Simulation summary

formula & symmetry & case & method & interstitial Cu migration barrier along the lowest-energy path [eV] \\
\hline
Co$_3$Ga$_4$(PO$_4$)$_6$ & P$\bar{1}$, triclinic & ion: Cu, by: interstitial, directions: 1 & r2SCAN+U (on a learned potential's structures, which DFT didn't relax again where its forces were small, with any size correction from that potential's own relaxations) & 1.719 \\